Task: estimate the r²SCAN result for the Co-C pair (Co on Cu's site and interstitial C) in Cu (Fm-3m) (108-site supercell, 1.77 Å apart, sharing 4 host neighbours, C beside 5 Cu).
Answer: change in relaxation volume upon pair formation -1.8 Å³, max. displacement of a matrix atom 0.13 Å, Bader charge on Co 0.23 e, shortest Co-Cu interatomic distance 2.49 Å, distance of the cobalt atom from its nominal lattice position 0.09 Å and Bader charge on C -0.91 e

Q: What does r²SCAN give for the substitutional-interstitial Ta-N pair (Ta on the Mo site) in Mo (No. 229) (1.96 Å pair in a 108-site cell, 4 host atoms common to both first shells, N–Mo coordination number 5)?
A: The change in relaxation volume upon pair formation is 0.3 Å³, the max. displacement of a matrix atom is 0.36 Å, the Bader charge on Ta is 0.80 e, the shortest Ta-Mo interatomic distance is 2.64 Å, the distance of the tantalum atom from its nominal lattice position is 0.35 Å and the Bader charge on N is -1.55 e.

Task: estimate the r²SCAN result for the substitutional-interstitial Ti-N pair (Ti on the Ru site) in Ru (No. 194) (1.98 Å pair in a 96-site cell, 4 host atoms common to both first shells, N–Ru coordination number 5).
Answer: change in relaxation volume upon pair formation -0.9 Å³, max. displacement of a matrix atom 0.13 Å, Bader charge on Ti 1.48 e, shortest Ti-Ru interatomic distance 2.58 Å, distance of the titanium atom from its nominal lattice position 0.11 Å and Bader charge on N -1.19 e